Simulation summary

The etch step (*Si)SiHCl2 + HCl(g) → *SiH + SiHCl3(g) (HCl breaking the last Si-Si back bond) on Si(111):H (1 H per top Si) (in-plane cell area of 1.15 nm²) was studied in r2SCAN+rVV10, where its Si-Cl distance at the transition state (a bond that the reaction forms) equals 2.66 Å, its Si-H distance at the transition state (a bond that the reaction forms) equals 1.78 Å, its chlorine–hydrogen separation in the transition state for the bond that breaks equals 1.75 Å, its TS bond distance of the Si–Si bond cleaved in the reaction equals 2.60 Å and its lower bound on the wavenumber of the unstable (imaginary) mode at the TS equals 702 cm-1.
The etch step (*O)SiF3 + HCl(g) → *OH + SiClF3(g) (HCl breaking the last Si-O back bond; once the site has reacted with 1 HF) on OH-terminated α-quartz SiO₂(0001) (9.7 geminal silanols/nm²) (cell area 1.44 nm²) was studied in r2SCAN+rVV10, where its interatomic Si-Cl distance in the activated complex (bond made by the reaction) equals 2.51 Å, its interatomic O-H distance in the activated complex (bond made by the reaction) equals 1.02 Å, its chlorine-hydrogen distance in the transition-state geometry, for the bond that breaks equals 1.91 Å, its silicon-oxygen distance in the transition-state geometry, for the bond that breaks equals 1.76 Å and its ω_imag at the TS, lower bound on its absolute value equals 148 cm-1.
The etch step (*Ge)(*GeCl)(*Si)SiCl + HCl(g) → (*Ge)(*Si)SiCl2 + *GeHCl (HCl breaking the Si-Ge dimer bond) on Si₀.₅Ge₀.₅(100)-(2×1) slab with every dimer atom bonded to a single Cl (cell area 1.22 nm²) was studied in r2SCAN+rVV10 (remark: one random arrangement of the alloy), where its interatomic Si-Cl distance in the activated complex (bond made by the reaction) equals 2.32 Å, its interatomic Ge-H distance in the activated complex (bond made by the reaction) equals 1.96 Å, its chlorine-hydrogen distance in the transition-state geometry, for the bond that breaks equals 1.42 Å, its silicon-germanium distance in the transition-state geometry, for the bond that breaks equals 3.00 Å and its ω_imag at the TS, lower bound on its absolute value equals 771 cm-1.
The reaction Si2Cl6 → Si2Cl5* + Cl* on bare Cu(111) (0.88 nm² cell) was studied in r2SCAN+rVV10, where its Si–Cl separation at the saddle point for the bond that breaks equals 2.15 Å and its lower bound for the imaginary normal-mode frequency of the first-order saddle point equals 131 cm-1.